DFT results

* rhombohedral Y3CaSr3Se8 (space group R-3m, rhombohedral): r2SCAN+rVV10 unscreened intraband plasma energy 2.42 eV, minimum Drude plasma frequency over polarization directions 2.33 eV, energy of the lowest-lying plasmon 0.97 eV, width of the transparent region above the plasmon frequency 0.14 eV, fraction of incident sunlight absorbed by an opaque specimen 79 %, luminous transmittance T_lum for a 10 nm thin film 91 %
* Y2AlSn (space group Amm2): DFT (r2SCAN) unscreened intraband plasma energy 3.16 eV, minimum Drude plasma frequency over polarization directions 1.70 eV, energy of the lowest-lying plasmon 13.58 eV, fraction of incident sunlight absorbed by an opaque specimen 54 %, luminous transmittance T_lum for a 10 nm thin film 31 %, energy width ΔE of the hyperbolic window 0.00 eV